DFT results

r²SCAN predicts that the (010) face of orthorhombic Ta4Au (No. 69) (film thickness 9.0 Å) has an average nearest-neighbor distance of 2.785 Å, a slab thickness d between the centres of the outermost atoms of 6.748 Å and a shortest interatomic contact of 2.761 Å.

r²SCAN predicts that the (100) face of tetragonal ScRh2Si2 (No. 139) (film thickness 3.9 Å) has an average nearest-neighbor distance of 2.390 Å, a slab thickness d between the centres of the outermost atoms of 2.375 Å and a shortest interatomic contact of 2.308 Å.

r²SCAN gives the (101) face of tetragonal Ta3Mo2Rh (No. 123) (film thickness 9.1 Å) an average nearest-neighbor distance of 2.646 Å, a slab thickness d between the centres of the outermost atoms of 7.754 Å and a shortest interatomic contact of 2.570 Å.

r²SCAN predicts that the (001) face of cubic PdBiAs (No. 198) (film thickness 6.3 Å) has an average nearest-neighbor distance of 2.541 Å, a slab thickness d between the centres of the outermost atoms of 4.546 Å and a shortest interatomic contact of 2.411 Å.

r²SCAN predicts that the (010) face of monoclinic Cs2BaCd2Te4 (No. 12) (film thickness 7.1 Å) has an average nearest-neighbor distance of 3.048 Å, a slab thickness d between the centres of the outermost atoms of 5.000 Å and a shortest interatomic contact of 2.618 Å.

r²SCAN gives the (110) face of tetragonal Ti4NbRu5 (No. 123) (film thickness 4.3 Å) an average nearest-neighbor distance of 2.516 Å, a slab thickness d between the centres of the outermost atoms of 2.219 Å and a shortest interatomic contact of 2.491 Å.

r²SCAN predicts that the (010) face of orthorhombic MoCoNi2Si5 (No. 44) (film thickness 7.6 Å) has an average nearest-neighbor distance of 2.309 Å, a slab thickness d between the centres of the outermost atoms of 5.895 Å and a shortest interatomic contact of 2.243 Å.

r²SCAN gives the (001) face of monoclinic NbPt2Pd6 (No. 12) (film thickness 17.7 Å) an average nearest-neighbor distance of 2.723 Å, a slab thickness d between the centres of the outermost atoms of 15.71 Å and a shortest interatomic contact of 2.683 Å.

r²SCAN gives the (110) face of tetragonal BaPdCuGa2 (No. 129) (film thickness 8.7 Å) an average nearest-neighbor distance of 2.652 Å, a slab thickness d between the centres of the outermost atoms of 6.687 Å and a shortest interatomic contact of 2.433 Å.

r²SCAN gives the (110) face of orthorhombic Cs2Pt2NiSe4 (No. 69) (film thickness 8.5 Å) an average nearest-neighbor distance of 2.650 Å, a slab thickness d between the centres of the outermost atoms of 7.092 Å and a shortest interatomic contact of 2.311 Å.

r²SCAN gives the (101) surface of Ba5Ca (P4/mmm) (13.7 Å film) an average nearest-neighbor distance of 4.218 Å, a slab thickness d between the centres of the outermost atoms of 12.68 Å and a shortest interatomic contact of 4.097 Å.

GGA-PBEsol predicts that the (010) face of monoclinic YNbO4 (No. 13) (film thickness 10.8 Å) has an average nearest-neighbor distance of 1.929 Å, a slab thickness d between the centres of the outermost atoms of 10.05 Å and a shortest interatomic contact of 1.834 Å.

r²SCAN gives the (010) face of monoclinic InGa3N2Sb2 (No. 8) (film thickness 5.7 Å) an average nearest-neighbor distance of 2.127 Å, a slab thickness d between the centres of the outermost atoms of 4.899 Å and a shortest interatomic contact of 1.858 Å.

r²SCAN gives the (0001) face of hexagonal La3Co3Bi (No. 176) (film thickness 4.2 Å) an average nearest-neighbor distance of 2.260 Å, a slab thickness d between the centres of the outermost atoms of 2.415 Å and a shortest interatomic contact of 2.061 Å.

r²SCAN predicts that the (10-11) surface of YNi6Ge6 (P6/mmm) (3.8 Å film) has an average nearest-neighbor distance of 2.354 Å, a slab thickness d between the centres of the outermost atoms of 3.557 Å and a shortest interatomic contact of 2.303 Å.

GGA-PBEsol predicts that a (001) film of Hf2Pd2Au (about 10 Å thick (on the ordered crystal's own axes), with Ag for the outermost Au) has an average nearest-neighbor distance of 2.696 Å, a thickness t measured between outermost atomic centres of 7.243 Å and a substituent–host NN distance in the slab of 2.882 Å.